DFT results

[rev-vdW-DF2] pristine Cu(111), ordered monolayer of the phosphonic acid C18H39O3P (R-PO(OH)2 → RPO3* + H2, R = octadecyl), surface density 3.64 molecules per nm², 1 in each cell (remark: this kind of calculation missed its lab check; such changes were mostly too negative): coating-induced work function change = -0.79 eV